Calculated properties

Task: estimate the r²SCAN result for an In atom (with a share of the trapped electrons; neighbours O at 2.12, 2.15, 2.20 and 2.33 Å; nearest metal In at 2.95 Å; 5.94 Å from the defect) at interstitial H (charge -1; as a hydroxyl; nearest metals Zn at 2.2 Å, Zn at 2.4 Å, In at 2.6 Å, In at 2.6 Å and In at 2.7 Å) in amorphous ternary oxide containing indium and zinc in a mole ratio of 1 to 1 (remark: such values missed their lab check, which had only other elements; a learned potential made the glass; metals trap two of the electrons, and in HSE06 such forms are almost never as stable as charge +1; includes a lasting rearrangement of the glass).
Answer: ¹¹⁵In nuclear quadrupole coupling constant (C_Q) -98 MHz and EFG asymmetry parameter η 0.51

Q: What does HSE06 on r2SCAN geometries give for an In atom (bonded to 5 O and 1 H; to 6 O without the defect; 2.29 Å from the defect) at an O vacancy holding one H (charge +1; as H on metal; the missing O was bonded to 3 In and 1 Zn; nearest metals In at 1.9 Å, In at 2.2 Å, In at 2.3 Å, Ga at 3.5 Å and Zn at 3.5 Å) in In-Ga-Zn oxide (amorphous, 2:1:1 metal atomic ratio) (remark: such values missed their lab check, which had only other elements; a learned potential made the glass; includes a lasting rearrangement of the glass)?
A: The ¹¹⁵In nuclear quadrupole coupling constant (C_Q) is 294 MHz.